Calculated properties

We ran DFT-r2SCAN on LaNiZn (space group Pnma) and found that its colour parameter L* is 80, its CIELAB a* is 0.00, its b* value is 1 and its CIELAB chroma is 1.
When rhombohedral CdGa<sub>4</sub>Bi<sub>4</sub>S (space group R3m) is calculated with r²SCAN+rVV10, the spectral reflectance R(λ) at 450 nm is 39 %, the spectral reflectance R(λ) at 550 nm is 37 %, the spectral reflectance R(λ) at 633 nm is 44 % and the spectral reflectance R(λ) at 650 nm is 45 %.
We ran DFT-r2SCAN on hexagonal Gd<sub>2</sub>Zn<sub>6</sub>Ge<sub>3</sub> (space group P-62m) and found that its elastic constant C<sub>11</sub> is 166 GPa, its elastic constant C<sub>12</sub> is 52.4 GPa, its elastic constant C<sub>13</sub> is 47.4 GPa, its elastic constant C<sub>33</sub> is 162 GPa and its elastic constant C<sub>44</sub> is 57.1 GPa.
When trigonal Zr<sub>2</sub>CuAuGa<sub>2</sub> (space group P3m1) is calculated with DFT-r2SCAN, the Zr-4d N(E<sub>F</sub>) per eV per Zr atom is 0.59, the Cu-3d N(E<sub>F</sub>) per eV per Cu atom is 0.088, the Au-5d N(E<sub>F</sub>) per eV per Au atom is 0.078, the Ga-4s N(E<sub>F</sub>) per eV per Ga atom is 0.005 and the Ga-4p N(E<sub>F</sub>) per eV per Ga atom is 0.10.